DFT results

Compound, Space group, System, Functional, Electron affinity [eV]
LaYSc2O6, Cm, "(010) surface, 5.1 Å film", DFT-LDA, 1.81